Computed values

## triclinic TiAgF<sub>6</sub> in No. 2
mBEEF results
total magnetic moment per atom: 0.12 μ_B/atom

## monoclinic Sc<sub>4</sub>TiVCo<sub>6</sub> in No. 12
PBEsol results
total magnetic moment per atom: 0.17 μ_B/atom

## tetragonal LaCoNiP<sub>2</sub> in No. 119, +2% biaxial strain in the (001) plane, other dimensions held
HSE06 results
total magnetic moment per atom: 0.44 μ_B/atom

## tetragonal IrAu<sub>2</sub> in No. 139
LDA results
total magnetic moment per atom: 0.00 μ_B/atom